formula, space group, system, method, remark, defect formation enthalpy ΔHf [eV]
GaGe₂SbTe₅, "P3m1, #156", "neutral antisite Te on the Ga sublattice (Te_Ga), 36-atom supercell, elemental reference states", rev-vdW-DF2, -, 0.58
HfN₃Zr₂, "I4/mmm, #139", "neutral vacant N site (Va_N) (next to 1 Hf and 5 Zr), 30-atom supercell, elemental reference states", rev-vdW-DF2, doubtful: it includes the strain energy of another functional's geometry, 3.77
Al₂InN₆Sc₃, "P3m1, #156", "neutral vacant Sc site (Va_Sc) (site 3 of 3), 48-atom supercell, elemental reference states", PBEsol, -, 9.14
KOSY, "Pmm2, #25", "neutral vacant K site (Va_K), 32-atom supercell, elemental reference states", PBEsol, -, 2.28
Al₂GaO₆Sc, "R3, #146", "neutral antisite Sc on the Ga sublattice (Sc_Ga), 40-atom supercell, elemental reference states", r2SCAN, -, -4.09
HfTi2NbSi8, Pm, "neutral Si vacancy (site 1 of 8), 24-atom cell, from the pure elements", PBEsol, -, 0.78
GeSeTh, "I4/mmm, #139", "neutral O interstitial defect (Oᵢ), 30-atom supercell, elemental reference states", SevenNet-0 (machine-learned potential), -, -3.03
cubic P₂Si, -, "neutral vacant Si site (Va_Si), 24-atom supercell, P-rich conditions", PET-OMat-S (machine-learned potential), -, 2.50